Calculated properties

At the r2SCAN+rVV10 shifted to the HSE06 gap level, orthorhombic In3Te3I (Pnma, orthorhombic) shows a real part of the refractive index for E ∥ a at 589 nm of 3.46, an index of refraction for b-polarized light (589 nm) of 3.24 and an index of refraction along c at a wavelength of 589 nm of 3.44. At the r2SCAN+U shifted to the HSE06 gap level, trigonal strontium iron iridium oxide (SrFeIrO6) (P312, trigonal) shows an ordinary refractive index at 589 nm of 3.56 and an index of refraction along c at a wavelength of 589 nm of 2.34. According to r2SCAN+rVV10 shifted to the HSE06 gap, Sr2TbPaS6 (P21/c) has a principal refractive index at 589 nm (10° from a) of 2.50, an index of refraction at 589 nm for light polarized 44° from the c-axis of 2.52 and an index of refraction for b-polarized light (589 nm) of 2.53. At the r2SCAN+rVV10 shifted to the HSE06 gap level, orthorhombic barium holmium silver selenide (BaHoAgSe3) (Cmcm, orthorhombic) shows a real part of the refractive index for E ∥ a at 589 nm of 2.81, an index of refraction for b-polarized light (589 nm) of 2.72 and an index of refraction along c at a wavelength of 589 nm of 2.77. At the r2SCAN shifted to the HSE06 gap level, orthorhombic SnScCuSeS2 (Cmcm, orthorhombic) shows a real part of the refractive index for E ∥ a at 589 nm of 3.95, an index of refraction for b-polarized light (589 nm) of 3.88 and an index of refraction along c at a wavelength of 589 nm of 3.80. According to r2SCAN shifted to the HSE06 gap, orthorhombic platinum fluoride (PtF4) (P2_12_12_1, orthorhombic) has a real part of the refractive index for E ∥ a at 589 nm of 1.93, an index of refraction for b-polarized light (589 nm) of 2.00 and an index of refraction along c at a wavelength of 589 nm of 2.02. At the r2SCAN+rVV10 shifted to the HSE06 gap level, Bi2SnSe4 (R-3m) shows an ordinary refractive index at 589 nm of 5.64 and an index of refraction along c at a wavelength of 589 nm of 5.25. At the r2SCAN shifted to the HSE06 gap level, rhombohedral barium zinc vanadium oxide (BaZn2V2O8) (R-3, rhombohedral) shows an ordinary refractive index at 589 nm of 2.08 and an index of refraction along c at a wavelength of 589 nm of 2.11. At the r2SCAN shifted to the HSE06 gap level, monoclinic GdO2H (P2_1/m, monoclinic) shows a refractive index at 589 nm normal to the ab plane of 1.87, an index of refraction for b-polarized light (589 nm) of 1.92 and a real part of the refractive index for E ∥ a at 589 nm of 1.93. According to r2SCAN shifted to the HSE06 gap, orthorhombic calcium silver oxide (CaAg2O4) (Pbcm, orthorhombic) has a real part of the refractive index for E ∥ a at 589 nm of 2.46, an index of refraction for b-polarized light (589 nm) of 3.14 and an index of refraction along c at a wavelength of 589 nm of 3.35. According to r2SCAN+rVV10 shifted to the HSE06 gap, hexagonal Te (P6_3mc, hexagonal) has an ordinary refractive index at 589 nm of 3.89 and an index of refraction along c at a wavelength of 589 nm of 4.86. Experimentally, Te (P3121) has a refractive index of 6.372 (single crystal, at 4000 nm, along c, 298 K). Experimentally, Te (trigonal, P3121) has a refractive index of 4.929 (at 4000 nm, in the basal plane). According to r2SCAN+rVV10 shifted to the HSE06 gap, Na2PuGeSe4 (P2/m) has a n(589 nm) nearly ⊥ bc of 2.69, an index of refraction at 589 nm for light polarized 8° from the c-axis of 2.86 and an index of refraction for b-polarized light (589 nm) of 3.04.